Simulation summary

DFT-PBE run on Sc₂AlN₃ (C2/m) finished: calculated density = 4.140 g/cc, nearest-neighbor distance averaged over all atoms = 2.142 Å, a = 16.10 Å, lattice parameter b = 3.101 Å, unit-cell edge length c = 5.407 Å, angle between the a and c axes of the conventional cell = 109.2 degrees
DFT-PBEsol run on YSc₂N₃ (C2/m) finished: calculated density = 5.008 g/cc, nearest-neighbor distance averaged over all atoms = 2.264 Å, a = 5.640 Å, lattice parameter b = 9.772 Å, unit-cell edge length c = 5.635 Å, angle between the a and c axes of the conventional cell = 109.5 degrees
DFT-r2SCAN run on InAl₂As₂P (P3m1) finished: calculated density = 4.065 g/cc, nearest-neighbor distance averaged over all atoms = 2.439 Å, a = 4.069 Å, unit-cell edge length c = 9.959 Å, average P-site bond length (4 nearest neighbors) = 2.481 Å
DFT-PBEsol run on ordered GeS₁.₂₅Se₀.₇₅ (Cm) finished: calculated density = 4.711 g/cc, nearest-neighbor distance averaged over all atoms = 2.442 Å, a = 12.13 Å, lattice parameter b = 6.908 Å, unit-cell edge length c = 7.062 Å, angle between the a and c axes of the conventional cell = 125.0 degrees